Q: What does rev-vdW-DF2 give for the reaction Ta(N(CH3)2)5* → Ta(N(CH3)2)4* + N(CH3)2* on N-terminated ε-TaN(10-11)?
A: The tantalum-nitrogen distance in the activated complex (bond being broken) is 2.75 angstrom, the ν_imag of the transition state (magnitude, slab frozen) is 51 cm^-1, the net atomic Bader charges summed over the adsorbate in the transition state is -0.11 e and the zero-point energy correction to the forward activation energy is -0.03 eV.